Relaxed structures from a DFT study of interstitial H in amorphous In-Si oxide (In:Si = 14:1)

They can include metastable forms and reference structures, such as a clean host or a free molecule. Learned potentials proposed many of the starting structures, and made any amorphous part.

A periodic cell (HIn56O92Si4, charge +1), relaxed in r2SCAN:
153
Lattice="12.6 0 0 0 12.6 0 0 0 12.6" pbc="T T T"
O 3.618 5.601 0.078
O 1.329 11.409 0.309
In 6.771 11.596 0.275
In 10.286 2.14 0.429
O 0.414 5.385 0.414
In 5.701 6.121 0.419
O 4.808 1.704 0.541
O 8.621 3.357 0.535
Si 11.78 6.477 0.543
In 1.114 9.206 0.84
O 7.788 6.695 0.853
O 5.305 8.214 0.863
O 10.556 0.082 0.953
O 7.775 0.65 1.109
In 6.844 2.497 1.071
O 11.665 10.084 1.145
O 2.594 3.286 1.213
O 8.429 10.461 1.187
In 3.335 11.711 1.265
In 0.425 3.415 1.466
In 9.265 5.04 1.483
In 7.363 8.656 1.673
In 12.44 12.216 1.658
O 10.916 3.563 2
O 2.373 7.107 2.007
O 5.409 11.49 2.004
O 11.498 6.854 2.114
O 2.861 9.869 2.092
In 3.06 5.127 2.217
In 4.052 2.041 2.458
O 4.985 6.054 2.532
In 9.081 12.33 2.458
O 2.745 0.528 2.613
O 0.08 1.619 2.65
In 4.14 8.189 2.654
O 0.519 8.834 2.935
In 11.018 8.953 2.887
O 7.062 3.407 2.969
O 8.91 8.448 3.143
O 1.189 4.73 3.229
In 0.69 6.78 3.244
O 6.095 8.783 3.406
O 5.769 1.053 3.526
O 9.341 5.362 3.546
O 10.329 10.886 3.517
O 0.432 11.586 3.518
Si 5.901 12.02 3.469
O 4.041 3.721 3.671
O 7.455 11.623 3.708
O 9.245 1.394 3.766
H 10.204 4.981 3.819
In 11.052 2.381 3.888
In 5.922 4.799 3.906
In 1.863 10.024 4.067
In 1.323 0.845 4.241
In 8.596 10.089 4.536
In 7.454 2.115 4.68
O 3.439 8.48 4.653
O 5.086 11.335 4.708
In 9.012 7.032 4.753
O 11.507 4.133 4.914
O 10.92 8.033 4.915
O 2.529 11.848 5.046
O 6.873 6.218 5.104
O 12.009 0.919 5.291
O 1.807 2.608 5.34
O 1.111 6.75 5.282
In 11.482 11.434 5.284
In 5.961 8.213 5.356
In 0.956 4.561 5.489
O 0.468 9.934 5.692
In 3.784 3.098 5.759
O 5.915 3.522 5.753
Si 3.986 11.97 5.754
O 9.446 11.364 5.898
O 8.628 3.454 6.019
O 7.959 8.701 5.967
O 4.41 0.883 6.129
In 3.015 7.22 6.349
In 12.424 7.985 6.451
O 7.34 0.975 6.612
O 2.959 5.067 6.582
In 10.568 4.475 6.75
O 9.188 6.227 6.69
In 7.318 4.941 6.821
O 4.983 7.671 7.02
O 3.794 10.886 6.96
O 12.454 5.342 7.254
In 12.423 1.144 7.413
In 1.479 10.829 7.365
In 8.12 11.636 7.373
O 11.959 11.603 7.427
O 1.732 0.333 7.494
O 1.783 8.498 7.51
O 10.93 2.507 7.585
In 8.891 2.185 7.742
In 5.686 1.574 7.809
O 3.909 2.812 7.851
In 9.254 8.038 7.854
O 11.32 8.364 8.131
O 9.213 4.313 8.455
O 6.032 5.117 8.492
O 9.249 10.094 8.479
O 9.274 0.305 8.616
O 6.633 11.026 8.655
In 3.789 4.66 8.782
In 2.562 1.547 8.918
O 0.792 2.745 8.856
In 4.565 10.924 8.852
O 4.49 0.386 9.084
In 5.638 7.265 9.052
O 7.214 2.351 9.157
In 0.543 4.922 9.153
O 3.604 6.652 9.211
O 7.618 7.949 9.218
In 10.799 11.38 9.199
O 2.202 10.592 9.406
In 2.385 8.4 9.519
O 10.045 6.571 9.688
O 12.248 0.284 9.818
Si 9.838 4.947 9.819
O 4.54 9.066 9.755
O 0.752 6.962 9.979
O 11.329 4.344 10.128
In 7.867 9.929 10.084
O 4.669 3.093 10.322
In 11.515 8.131 10.278
In 11.921 2.266 10.394
In 6.626 4.141 10.405
O 2.227 4.574 10.439
In 8.347 0.824 10.465
O 11.91 10.246 10.676
In 1.106 11.752 10.819
O 2.46 0.891 10.908
O 8.572 4.841 10.851
O 9.157 11.496 10.924
O 9.905 2.007 10.96
O 6.268 6.418 10.991
In 4.566 0.767 11.185
O 6.563 0.322 11.268
In 8.393 6.953 11.3
O 9.553 8.712 11.282
In 1.905 6.349 11.741
O 2.512 8.489 11.788
In 4.587 9.276 11.838
O 6.667 9.777 11.773
In 3.699 3.59 12.051
O 4.296 11.365 12.061
O 12.341 2.271 12.426
O 12.411 7.775 12.363
In 10.179 10.454 12.383
O 5.941 4.071 12.523
O 10.364 6.007 12.551

A periodic cell (HIn56O92Si4, charge +1), relaxed in HSE06:
153
Lattice="12.6 0 0 0 12.6 0 0 0 12.6" pbc="T T T"
O 3.634 5.602 0.058
O 1.301 11.397 0.311
In 6.776 11.586 0.289
In 10.315 2.154 0.444
O 0.437 5.407 0.408
In 5.71 6.138 0.406
O 4.818 1.751 0.525
Si 11.802 6.492 0.549
O 8.652 3.354 0.58
In 1.099 9.209 0.826
O 7.793 6.702 0.854
O 5.313 8.23 0.855
O 10.549 0.122 1.009
O 7.742 0.636 1.148
In 6.87 2.506 1.068
O 11.629 10.09 1.141
O 2.611 3.303 1.205
O 8.405 10.427 1.177
In 3.318 11.69 1.296
In 0.446 3.423 1.468
In 9.302 5.044 1.486
In 7.359 8.635 1.709
In 12.418 12.202 1.666
O 10.946 3.569 2.005
O 2.395 7.09 2.022
O 5.401 11.49 2.018
O 11.529 6.867 2.119
O 2.845 9.853 2.082
In 3.07 5.121 2.213
In 4.08 2.034 2.459
O 4.995 6.039 2.514
In 9.071 12.343 2.476
O 2.751 0.552 2.584
O 0.088 1.622 2.646
In 4.131 8.184 2.649
O 0.518 8.844 2.92
In 11.023 8.964 2.888
O 7.041 3.38 2.98
O 1.2 4.744 3.226
In 0.717 6.794 3.243
O 8.914 8.451 3.157
O 6.07 8.74 3.417
O 5.776 1.038 3.544
O 9.371 5.376 3.536
O 10.333 10.896 3.526
O 0.441 11.593 3.509
Si 5.907 12.01 3.48
O 4.048 3.711 3.659
O 7.457 11.587 3.705
O 9.247 1.399 3.788
H 10.209 4.962 3.828
In 11.062 2.371 3.876
In 5.919 4.79 3.891
In 1.854 10.03 4.064
In 1.333 0.855 4.223
In 8.626 10.086 4.548
O 3.359 8.476 4.619
In 7.452 2.118 4.695
O 5.102 11.34 4.732
In 9.048 7.029 4.754
O 11.49 4.113 4.911
O 10.91 8.087 4.917
O 2.55 11.867 5.007
O 6.891 6.197 5.084
O 12.032 0.916 5.285
O 1.82 2.619 5.318
O 1.058 6.748 5.288
In 11.48 11.457 5.293
In 6.01 8.17 5.359
In 0.941 4.556 5.476
O 5.9 3.538 5.741
O 0.469 9.977 5.702
Si 3.983 11.985 5.75
In 3.778 3.126 5.765
O 9.448 11.363 5.907
O 8.605 3.451 6.04
O 7.982 8.686 5.952
O 4.409 0.889 6.145
In 2.998 7.229 6.319
In 12.421 8.037 6.431
O 7.332 0.986 6.632
O 2.958 5.085 6.554
In 10.563 4.449 6.749
O 9.194 6.218 6.681
In 7.313 4.943 6.802
O 4.97 7.679 6.986
O 3.76 10.912 6.96
O 12.461 5.249 7.255
In 12.415 1.15 7.408
In 1.465 10.846 7.386
O 11.945 11.623 7.444
In 8.14 11.656 7.382
O 1.716 0.337 7.504
O 10.898 2.474 7.55
O 1.779 8.491 7.497
In 5.674 1.58 7.821
In 8.871 2.19 7.763
In 9.246 8.038 7.843
O 3.895 2.819 7.86
O 11.304 8.315 8.11
O 9.229 4.31 8.46
O 6.053 5.141 8.473
O 9.258 10.097 8.481
O 9.259 0.312 8.643
O 6.646 11.016 8.623
In 3.792 4.668 8.799
In 4.595 10.921 8.812
In 2.557 1.542 8.917
O 0.765 2.7 8.878
In 5.638 7.276 9.032
O 4.505 0.378 9.1
O 7.204 2.353 9.166
In 0.527 4.9 9.154
O 3.628 6.661 9.214
O 7.605 7.964 9.175
In 10.791 11.384 9.217
O 2.152 10.57 9.407
In 2.383 8.392 9.503
O 10.045 6.563 9.709
O 4.525 9.088 9.739
Si 9.845 4.94 9.824
O 12.23 0.256 9.879
O 0.748 6.967 9.975
O 11.327 4.325 10.131
In 7.864 9.921 10.067
O 4.676 3.193 10.309
In 11.514 8.121 10.258
In 11.916 2.244 10.415
In 6.634 4.167 10.385
O 2.21 4.592 10.39
In 8.343 0.815 10.487
O 11.873 10.213 10.666
In 1.104 11.736 10.826
O 2.474 0.863 10.888
O 8.58 4.831 10.855
O 9.144 11.483 10.939
O 9.906 1.978 10.991
O 6.295 6.434 10.982
In 4.554 0.714 11.207
O 6.56 0.342 11.302
In 8.401 6.936 11.309
O 9.522 8.694 11.266
In 1.922 6.33 11.71
O 6.625 9.835 11.717
O 2.517 8.472 11.779
In 4.577 9.283 11.826
In 3.785 3.591 12.088
O 4.258 11.359 12.095
O 12.348 2.302 12.43
O 12.403 7.795 12.365
In 10.15 10.402 12.372
O 5.985 4.09 12.523
O 10.384 6.013 12.573

A periodic cell (HIn56O92Si4, charge -1), relaxed in r2SCAN:
153
Lattice="12.6 0 0 0 12.6 0 0 0 12.6" pbc="T T T"
O 3.607 5.463 0.007
O 10.232 5.945 0.148
In 10.267 1.904 0.16
In 7.058 11.636 0.238
In 5.639 6.077 0.279
O 1.184 11.396 0.324
O 4.736 2.014 0.527
O 0.289 5.408 0.477
Si 11.669 6.508 0.603
In 6.958 2.444 0.696
O 5.315 8.199 0.721
In 1.052 9.218 0.814
O 8.881 3.184 0.853
O 7.674 6.678 0.888
O 10.434 12.55 0.882
O 2.261 3.343 1.126
O 11.605 9.976 1.122
O 8.456 10.295 1.182
O 7.669 0.598 1.404
In 0.222 3.375 1.396
In 3.103 11.775 1.527
In 7.393 8.578 1.731
In 9.264 4.939 1.828
In 12.226 12.02 1.776
O 2.323 6.983 1.932
O 2.967 9.719 1.892
O 5.348 11.465 2.086
In 2.987 4.969 2.195
O 11.497 6.966 2.17
O 4.915 5.956 2.399
O 11.082 3.871 2.521
In 4.152 8.034 2.532
O 3.054 0.887 2.641
O 12.584 1.5 2.564
In 4.722 1.997 2.63
In 9.109 12.323 2.606
O 6.644 3.129 2.825
In 11.073 9.017 2.94
O 0.584 8.858 2.965
O 1.207 11.593 2.98
In 0.711 6.796 3.302
O 8.997 8.351 3.256
O 6.058 8.658 3.318
O 10.716 11.157 3.402
O 1.22 4.787 3.461
Si 6.032 11.748 3.536
O 7.571 11.237 3.632
O 3.999 3.687 3.705
O 5.993 0.76 3.819
O 9.268 1.426 3.832
In 5.877 4.793 3.808
H 11.169 5.166 3.938
In 11.14 2.26 3.95
In 2.091 9.96 4.027
In 1.521 0.824 4.062
In 8.908 6.413 4.212
O 11.026 5.844 4.637
O 3.541 8.418 4.6
In 7.474 2.072 4.721
In 8.86 9.905 4.694
O 5.301 11.097 4.888
O 2.797 11.853 4.943
O 6.757 6.248 5.006
O 10.867 9.011 5.142
O 12.244 0.629 5.172
In 5.898 8.412 5.328
O 1.112 6.952 5.379
O 1.833 2.505 5.456
In 11.515 11.263 5.499
O 11.838 3.368 5.575
In 1.029 4.654 5.58
O 0.77 10.089 5.614
O 5.98 3.511 5.657
In 3.822 3.097 5.763
O 9.454 11.547 5.787
Si 4.151 11.886 5.803
O 8.722 3.512 5.948
O 4.556 0.796 6.208
O 7.665 9.215 6.227
O 9.003 6.384 6.425
In 3.013 7.271 6.45
In 10.571 4.806 6.537
O 2.973 5.062 6.544
In 12.46 8.29 6.468
O 7.452 0.993 6.63
In 7.288 4.981 6.726
In 0.178 1.787 6.898
O 4.975 7.751 6.988
O 3.84 10.904 7.072
O 12.476 5.388 7.265
In 8.112 11.505 7.304
O 1.669 0.41 7.548
In 1.569 10.925 7.455
O 12.056 11.094 7.539
In 9.097 8.17 7.639
O 1.775 8.63 7.597
In 9.044 2.175 7.678
In 5.759 1.484 7.842
O 4.024 2.807 7.824
O 11.07 2.134 8.005
O 11.168 8.082 8.026
O 9.389 4.391 8.293
O 6.032 5.149 8.393
O 9.27 10.118 8.545
O 9.274 0.189 8.563
O 0.956 2.883 8.711
In 3.788 4.659 8.794
O 6.66 11.315 8.776
In 2.64 1.592 8.899
O 3.52 6.679 8.983
In 5.593 7.293 9.014
O 7.501 8.069 8.997
In 4.609 10.931 8.995
O 7.265 2.384 9.052
In 0.528 5.004 9.164
In 10.897 11.453 9.168
O 4.508 0.425 9.257
O 2.287 10.716 9.528
In 2.357 8.43 9.59
Si 9.878 4.918 9.76
O 9.993 6.546 9.838
O 4.468 9.043 9.854
O 0.721 7.019 10.003
O 12.326 0.171 10.101
In 11.794 2.187 10.06
O 11.356 4.327 10.104
In 7.805 9.853 10.107
In 8.185 0.719 10.247
In 11.415 8.091 10.177
O 4.608 3.335 10.321
In 6.613 4.174 10.302
O 2.133 4.668 10.47
O 11.565 10.114 10.682
O 9.784 1.884 10.774
O 8.626 4.659 10.761
O 6.337 6.424 10.878
O 2.535 1.322 11.005
In 1.414 11.998 10.982
O 8.743 11.511 11.205
O 9.224 8.671 11.342
In 4.587 0.782 11.375
In 8.46 6.735 11.487
O 6.277 10.268 11.533
O 6.636 0.865 11.588
O 2.417 8.477 11.813
In 3.275 3.435 11.93
In 1.826 6.35 11.872
In 4.391 9.475 11.986
O 3.798 11.542 12.107
O 12.191 2.389 12.245
O 12.265 7.756 12.335
In 10.123 10.355 12.318
O 6.346 4.168 12.394

A periodic cell (HIn56O92Si4, charge -1), relaxed in HSE06:
153
Lattice="12.6 0 0 0 12.6 0 0 0 12.6" pbc="T T T"
In 10.284 1.938 0.171
O 10.237 5.959 0.206
In 7.097 11.644 0.211
In 5.638 6.087 0.263
O 1.143 11.382 0.315
O 4.739 2.016 0.518
O 0.298 5.402 0.462
Si 11.692 6.507 0.621
In 6.958 2.456 0.698
O 5.309 8.222 0.694
In 1.035 9.228 0.793
O 8.881 3.184 0.87
O 7.64 6.661 0.917
O 10.418 0.027 0.954
O 2.27 3.382 1.099
O 11.555 9.98 1.108
O 8.414 10.292 1.196
O 7.618 0.595 1.417
In 0.244 3.353 1.367
In 3.086 11.774 1.552
In 7.39 8.561 1.73
In 12.202 12.014 1.77
In 9.299 4.912 1.869
O 2.333 6.98 1.921
O 2.948 9.721 1.869
O 5.293 11.485 2.147
In 2.989 4.975 2.199
O 11.545 6.971 2.187
O 4.904 5.958 2.39
O 11.117 3.844 2.494
In 4.145 8.048 2.506
O 3.027 0.914 2.607
O 0.001 1.505 2.576
In 4.723 1.975 2.626
In 9.087 12.373 2.619
O 6.637 3.119 2.819
O 0.583 8.884 2.941
In 11.079 9.024 2.937
O 1.19 11.606 2.972
In 0.755 6.833 3.309
O 9.009 8.352 3.257
O 6.045 8.637 3.31
O 10.677 11.16 3.408
O 1.255 4.832 3.493
O 7.564 11.268 3.64
Si 6.02 11.767 3.566
O 4.006 3.672 3.692
In 5.873 4.781 3.772
O 5.984 0.779 3.85
O 9.268 1.457 3.856
In 11.154 2.262 3.94
H 11.184 5.179 3.966
In 2.083 9.981 4.014
In 1.523 0.831 4.055
In 8.921 6.418 4.209
O 3.485 8.416 4.552
In 7.47 2.08 4.746
O 11.015 5.841 4.664
In 8.873 9.937 4.662
O 5.325 11.119 4.934
O 2.832 11.875 4.896
O 6.765 6.218 4.97
O 10.891 9.048 5.123
O 12.257 0.625 5.182
In 5.948 8.341 5.309
O 1.075 6.976 5.392
O 1.838 2.51 5.464
In 11.515 11.275 5.503
O 11.828 3.365 5.57
O 5.974 3.521 5.638
In 1.026 4.661 5.583
O 0.789 10.128 5.617
In 3.818 3.13 5.761
O 9.459 11.538 5.808
Si 4.15 11.9 5.809
O 8.71 3.51 5.997
O 4.549 0.802 6.243
O 7.705 9.15 6.155
O 8.987 6.371 6.417
In 2.996 7.295 6.397
In 10.577 4.816 6.549
O 2.969 5.084 6.524
In 12.458 8.349 6.457
O 7.459 1.011 6.654
In 7.28 4.981 6.698
In 0.178 1.802 6.893
O 4.957 7.73 6.941
O 3.797 10.926 7.073
O 12.498 5.314 7.285
In 8.131 11.537 7.319
In 1.558 10.928 7.483
O 1.637 0.406 7.567
In 9.074 8.184 7.601
O 1.778 8.624 7.601
O 12.042 11.013 7.551
In 9.051 2.189 7.707
O 4.021 2.821 7.822
In 5.764 1.498 7.855
O 11.073 2.093 8.013
O 11.145 8.015 7.972
O 9.453 4.416 8.317
O 6.058 5.149 8.375
O 9.246 10.11 8.542
O 9.279 0.186 8.595
O 0.95 2.835 8.739
O 6.649 11.278 8.719
In 3.817 4.667 8.799
In 2.657 1.58 8.881
O 7.473 8.094 8.932
O 3.569 6.673 9.014
In 5.605 7.285 8.992
In 4.613 10.935 8.971
O 7.281 2.386 9.059
In 0.549 4.942 9.177
In 10.887 11.409 9.176
O 4.53 0.425 9.265
O 2.281 10.715 9.539
In 2.402 8.415 9.576
Si 9.92 4.924 9.79
O 4.478 9.057 9.839
O 10.039 6.552 9.933
O 0.769 6.988 9.982
O 12.309 0.106 10.138
In 11.797 2.136 10.058
O 11.385 4.306 10.13
In 11.513 8.025 10.084
In 7.75 9.851 10.089
In 8.211 0.729 10.274
O 4.636 3.37 10.309
In 6.633 4.191 10.3
O 2.161 4.662 10.461
O 11.441 9.996 10.655
O 9.801 1.883 10.793
O 8.649 4.66 10.764
O 6.361 6.412 10.864
O 2.565 1.315 10.979
In 1.453 12.017 10.997
O 8.741 11.5 11.216
In 4.601 0.752 11.39
O 8.954 8.679 11.443
In 8.463 6.695 11.542
O 6.199 10.397 11.472
O 6.647 0.887 11.58
O 2.418 8.472 11.792
In 3.328 3.452 11.927
In 1.84 6.343 11.87
In 4.377 9.502 11.973
O 3.741 11.558 12.127
O 12.203 2.369 12.236
O 12.283 7.748 12.339
In 10.056 10.243 12.308
O 6.349 4.171 12.386
O 3.62 5.476 12.593
